Computed values

[PBEsol ΔSCF on r²SCAN+rVV10 geometries] bare Cu(110) slab, surface Cu atom (bonded to 11 Cu, and to Al of the adsorbate; 1.1 Å below the adsorbate-free surface's top heavy atom) beside the adsorbed product of the step AlMe3 → AlMe2* + Me*, coverage 0.93 per nm² (remark: its lab check passed, but had no case like this; the product may have lower forms): core-level Cu 2p3/2 binding energy (from the Fermi level, calibrated to one measured line) = 932.97 eV, core-level Cu 2p3/2 binding-energy shift (relative to the substrate's own line) = 0.16 eV
[rev-vdW-DF2 with spin-orbit coupling] bilayer of WSiGeN4 (N-Si-N-W-N-Ge-N from the bottom) in AbBcBbA BaAcAaB stacking, sites lettered from the bottom, anions in capitals (remark: not checked against measurements): valence band maximum relative to the vacuum above (at 0.03 of the way from Γ to K) = -5.726 eV, share of the valence band maximum on layer 1 from the bottom = 2 %, share of the valence band maximum on layer 2 from the bottom = 98 %, conduction band minimum relative to the vacuum above (at K) = -4.665 eV, share of the conduction band minimum on layer 1 from the bottom = 100 %, share of the conduction band minimum on layer 2 from the bottom = 0.00 %
[r²SCAN+rVV10//rev-vdW-DF2] N2H4* → 2 NH2* on F-precovered Ru(0001) (11.8 F/nm²), supercell area of 1.02 nm² (remark: the same calculation in rev-vdW-DF2 missed its lab check on clean surfaces' barriers): activation barrier from the adsorbed reactant = 1.76 eV, reverse activation barrier from the separately adsorbed products = 1.73 eV, energy of the transition state less that on the clean surface, both relative to the gas = 0.01 eV
[DD-r²SCAN + one-dimensional multiphonon theory with HSE06 coupling] rutile TiO2 (space group P42/mnm), Os on Ti's site, net spin 2 μB at charge 0 and 1 μB at charge -1 (remark: the carrier changes its orbital on the way; depends on the cell's size; from an extrapolated curve; such values missed their lab check badly, and real capture can be far faster): direct multiphonon capture cross-section at 300 K (electron capture at charge 0) = 1.3e-16 cm²